Calculated properties

HI adsorbed on Si(100)-(2×1), with one H on each dimer atom, coverage 0.85 per nm², intact by r2SCAN+rVV10 (remark: not checked against measurements) → electronic adsorption energy ΔE$_{ads}$, exothermic negative -0.16 eV
bare monoclinic ZrO2(-111), F atom (bonded to Zr of the surface) of reacted XeF2 (split into Xe (on Zr) and 2 × F (on Zr)), coverage 0.75 per nm² by PBEsol ΔSCF on r2SCAN+rVV10 geometries (remark: not checked against measurements; other products may be lower) → F 1s BE shift (reference: F attached to Xe in XeF$_2$ vapor) -2.69 eV
wurtzite-type GaN with strontium substituted on 12.5% and germanium on 12.5% of the cation sites, zero stress, one Ga$_{36}$Sr$_6$Ge$_6$N$_{48}$ special quasirandom structure (SQS) by DFT-LDA (remark: not checked against measurements) → v$_L$ along c at constant D 7.16 km s⁻¹
cyclo[C(CHC)CHCHCHCHCH] adsorbed on Ru(10-15) by r2SCAN+rVV10//rev-vdW-DF2 (remark: the same calculation in rev-vdW-DF2 missed its lab check) → formation energy relative to CH$_4$(g) and H$_2$(g) 6.50 eV
Mo adatom on a free-standing 1T-ZrS$_2$ monolayer containing a single top-layer S vacancy by r2SCAN+rVV10 (remark: this method missed its lab check) → binding energy at the most stable site, relative to the free atom (positive = bound) 3.98 eV, formation energy at the most stable site, referenced to bulk Mo 2.01 eV, energy at the most stable site relative to an adatom on the pristine sheet -0.42 eV
a-InGaZnO$_4$ (cooling rate 270 K/ps), O atom (bonded to 2 Ga and 1 Zn at 1.82 to 1.99 Å), undefected host, quenched structure no. 8 by LAK on r2SCAN geometries (remark: such values missed their lab check; a learned potential made the glass) → ¹⁷O quadrupole coupling C_Q (eQV_zz/h) 4.35 MHz
α-cristobalite SiO$_2$(101) surface with a single-silanol density of 4.9 nm⁻², reaction O-MoCl4* + AlHMe2 → O-MoHCl3* + AlMe2Cl (ligand swap with a co-reactant; following O-H* + MoCl5 → O-MoCl4* + HCl; the grafted Mo is bonded to one O of the surface), 1.63 nm² supercell by rev-vdW-DF2//r2SCAN+rVV10 (remark: not checked against measurements) → adsorption energy of the reactant before it reacts (negative values mean binding) -1.55 eV, overall reaction energy, from separated reactants to separated products -0.70 eV, energy change from separated reactants to products still adsorbed on the surface -1.70 eV, product desorption energy 1.00 eV
gas-phase ion-pair formation e⁻ + Htfac → CH3C(O)CHC(CF2)OH⁺ + F⁻ + e⁻, parent molecule: trifluoroacetylacetone (enol) by ωB97M-V//ωB97X-D3(BJ) (remark: not checked against measurements) → thermochemical onset at 0 K 9.56 eV
bare W(110) versus amorphous SiO2 with 4.1 OH per nm², initial uptake of HfCl4 after the inhibitor benzenethiol (100 Pa; a full layer wherever it stays), precursor at 10 Pa by transition-state theory on r2SCAN+rVV10 (no better than guessing on published processes) (remark: this method missed its lab check on sticking probabilities; first steps on ideal surfaces, not a film's selectivity; one patch of a glass that a learned potential made; the limits are for a further step that takes 1 s or no time; the slab has a lower form; this approach missed its lab check on selectivity; uptake on W(110) may be too high) → lower limit of log10 of the uptake-rate ratio W(110)/SiO$_2$ at 150 °C -3.7, lower limit of log10 of the uptake-rate ratio W(110)/SiO$_2$ at 250 °C -6.4, lower limit of log10 of the uptake-rate ratio W(110)/SiO$_2$ at 350 °C -8.2, upper estimate of log10 of the uptake rate on W(110) relative to SiO$_2$ at 150 °C 0.0, upper estimate of log10 of the uptake rate on W(110) relative to SiO$_2$ at 250 °C 0.0, upper estimate of log10 of the uptake rate on W(110) relative to SiO$_2$ at 350 °C 0.0
gas-phase ion-pair dissociation e⁻ + RhOI$_2$ → RhI$_2$⁺ (rearranged) + O⁻ + e⁻ by ωB97M-V//ωB97X-D3(BJ) (remark: not checked against measurements; unsure, as CCSD(T) disagrees) → thermochemical onset at 0 K 10.43 eV
elementary step Ta(cyclo[CCHCHCHCH])(CO)$_4$* → Ta(CO)$_4$* + cyclo[CCHCHCHCH]* over Al$_3$Ta(110) with Al termination by harmonic transition-state theory on RPBE//rev-vdW-DF2 → lg(k$_{fwd}$/s⁻¹) at 200 °C 11.8, lg(k$_{fwd}$/s⁻¹) at 300 °C 12.1, lg(k$_{fwd}$/s⁻¹) at 400 °C 12.3, log10 of the site-normalized backward rate constant in s⁻¹ at unit coverages, 300 °C 7.9
amorphous HfO2 with 6.7 OH per nm², reaction MoCl5 → MoCl4* + Cl* at a full inhibitor layer of ethanol (bound by EtOH + OH* → C2H5O* + H2O; 5.9 per nm²), less one molecule per cell,, 1.19 nm² cell, gas at 10 Pa by transition-state theory on HSE06-D3(BJ)//r2SCAN+rVV10 (remark: not checked against measurements; in the adsorbed product the ligand only bridges to the surface; its electronic state is in doubt; one patch of a glass that a learned potential made; other bonds change too; the product can fall back, so it assumes a further step that takes 1 s; with estimated vibrations) → log10(r$_{net}$ / s⁻¹) per site at 250 °C, competing reactions neglected -13.9, log10(r$_{net}$ / s⁻¹) per site at 400 °C, competing reactions neglected -11.2, log10(r$_{net}$ / s⁻¹) per site at 550 °C, competing reactions neglected -9.6
a-InZnO (In:Zn = 1:3), 18 In atoms, undefected host, quenched structure no. 1 by r2SCAN meta-GGA (remark: not checked against measurements; a learned potential made the glass) → average initial-state In 1s binding energy shift of the 8 atoms coordinated by 5 O, relative to the average over all In atoms 0.09 eV, average initial-state In 1s binding energy shift of the 9 atoms coordinated by 6 O, relative to the average over all In atoms -0.11 eV
amorphous In-Ga oxide (In:Ga = 1:1), O atom (bonded to 1 In and 2 Ga at 1.85 to 2.05 Å), defect-free, quenched sample 1 by r2SCAN meta-GGA (remark: such values missed their lab check; a learned potential made the glass) → ¹⁷O quadrupole coupling C_Q (eQV_zz/h) 5.74 MHz, quadrupole asymmetry parameter η 0.26
amorphous Si$_3$N$_4$ surface with 4.3 NH$_2$ nm⁻² and 4.3 NH nm⁻², MoOF4 adsorbed, 10 Pa gas pressure, 1.16 nm² cell by transition-state theory on r2SCAN+rVV10 (remark: not checked against measurements; an electron probably moves on adsorption; one patch of a glass that a learned potential made; the slab has a lower form) → log10(equilibrium coverage) of the molecularly adsorbed species at 250 °C, as a fraction of sites and with reactions neglected -0.1
TiC (Fm-3m), slip by 1/2[1-10] on (110), under 2% compressive biaxial strain in the plane by r2SCAN meta-GGA → magnitude of the slip vector 2.999 angstrom